r2SCAN run on β-antimony dioxide finished: electron band mass = 0.82 m0
r2SCAN run on monoclinic Li11BiO7 [C2/c] finished: electron band mass = 0.31 m0
r2SCAN run on CsLiAl2Sb2 [P3m1] finished: electron band mass = 0.36 m0
r2SCAN run on triclinic In2O2(CO3) [P1] finished: electron band mass = 0.36 m0
r2SCAN run on orthorhombic NaCdAs [Pca2_1] finished: electron band mass = 0.11 m0
r2SCAN+rVV10 run on orthorhombic ordered ZnGe0.5Si0.5As2 [P222_1] finished: electron band mass = 0.20 m0
r2SCAN+rVV10 run on tetragonal TlGe2IBr4 [I4/mcm] finished: electron band mass = 0.24 m0
r2SCAN+rVV10 run on GaSeCl [Pnnm] finished: electron band mass = 0.32 m0
r2SCAN+U+rVV10 run on rhombohedral MnPtBr6 [R-3] finished: electron band mass = 2.24 m0
r2SCAN run on hexagonal ordered In0.5Ga0.5Te [P6_3mc] finished: electron band mass = 0.26 m0
r2SCAN+rVV10 run on orthorhombic AgZnGaTe3 [C222_1] finished: electron band mass = 0.10 m0
r2SCAN+rVV10 run on rhombohedral barium tellurite (BaTeO3) [R3m] finished: electron band mass = 0.63 m0
r2SCAN run on GaSn2TaO6 [R3] finished: electron band mass = 1.33 m0
r2SCAN run on hexagonal molybdenum(IV) selenide (MoSe2) [P6_3/mmc] finished: electron band mass = 0.51 m0 [observed: MoSe2 (P63/mmc): electron mass 0.8 m_e (monolayer)]
r2SCAN run on tetragonal lithium zinc phosphide (LiZnP) [P4/nmm] finished: electron band mass = 0.49 m0
r2SCAN run on orthorhombic BaCdO2 [Cmcm] finished: electron band mass = 0.47 m0